Compound  Space group  Case  Theory  Remark  Result
TaPdZn2  P4/mmm  -  HSE06 hybrid DFT  without LO-TO splitting  highest optical phonon frequency at Γ 210 cm^-1
TiLuNO<sub>2</sub>  I2<sub>1</sub>2<sub>1</sub>2<sub>1</sub>, #24  -  r²SCAN+rVV10  -  average electron effective mass 0.75 mₑ
CaSc2SnO6  R3  -  DFT (PBEsol)  -  V/N 12.3 A^3/atom
ordered Mg<sub>0.5</sub>Zn<sub>0.5</sub>O  Pmmn, #59  +1.5% biaxial strain in the (100) plane  DFT-LDA  -  strain energy 5.031 meV per atom; average in-plane stress (σ<sub>xx</sub> + σ<sub>yy</sub>)/2 (tensile > 0) 5.714 GPa
Heusler TiPd2Sn  Fm-3m  -  RPA@r²SCAN  -  formation energy -0.69 eV atom⁻¹
WTa<sub>5</sub>  P4/mmm, #123  -  EAM (force field)  -  V/N 17.6 A^3/atom
Nb4Mn  I4/m  +3% biaxial strain in the (001) plane  HISS  -  mean density of states in a window of roughly ±0.2 eV centred on E<sub>F</sub> 0.647 states/eV per atom; strain energy 24.23 meV per atom; average in-plane stress (σ<sub>xx</sub> + σ<sub>yy</sub>)/2 (tensile > 0) 7.989 GPa
PbZr<sub>3</sub>O<sub>8</sub>  P-43m, #215  -  DFT-LDA  -  formation energy -3.15 eV atom⁻¹
Y2NS  R3m  -  DFT (PBEsol)  -  C<sub>13</sub> 69.38 GPa; C<sub>33</sub> 264.2 GPa; C<sub>44</sub> 86.66 GPa; isotropically averaged Drude plasma energy 3.370 eV; unscreened plasma energy in the basal plane 3.938 eV; intraband plasma frequency ω<sub>p</sub> (E ∥ c) 1.748 eV
ordered Mg<sub>0.75</sub>Zn<sub>0.25</sub>O  P-6m2, #187  -  vdW-DF-cx  -  V/N 11.5 A^3/atom
Al<sub>4</sub>AsSe<sub>3</sub>  I4/mmm, #139  -  r2SCAN meta-GGA  -  lowest optical phonon frequency at Γ (imaginary shown as negative) 82.18 cm^-1
ZrLi<sub>2</sub>I<sub>6</sub>  R-3, #148  -  rev-vdW-DF2  -  hole eff. mass (directional harmonic avg.) 0.755 mₑ
Ta4CSb2P  P-3m1  -  OFR2  -  formation energy -0.29 eV atom⁻¹
scheelite-type BaMoO4  I41/a  -0.75% biaxial strain in the (001) plane  r2SCAN meta-GGA  -  ε<sub>zz</sub> (z normal to the (001) plane) 0.801 %
Ca<sub>2</sub>SCl<sub>2</sub>  P-3m1, #164  -  rVV10  -  average electron effective mass 0.66 mₑ
Cu<sub>4</sub>Au  I4/mmm, #139  -  r²SCAN+SOC  -  V/N 12.7 A^3/atom